Simulation summary

1. gallium nitride (GaN) in P63mc, wurtzite-type, compressed along [10-10] with transverse and shear stresses relaxed to zero: r2SCAN meta-GGA d(Ga–N) of the most stretched bond at compressive strain εc = 10% 1.935 Å, d(Ga–N) of the most stretched bond at compressive strain εc = 12% 1.936 Å, d(Ga–N) of the most stretched bond at compressive strain εc = 14% 1.940 Å, d(Ga–N) of the most stretched bond at compressive strain εc = 16% 1.945 Å, d(Ga–N) of the most stretched bond at compressive strain εc = 17% 1.949 Å